DFT results

C12H12CoN2O6V2 in P-1, #2 by r2SCAN+rVV10 => elastic constant C44 29.5 GPa, elastic constant C55 12.3 GPa, elastic constant C66 12.7 GPa, elastic constant C14 2.3 GPa, elastic constant C15 1.6 GPa, elastic constant C16 1.3 GPa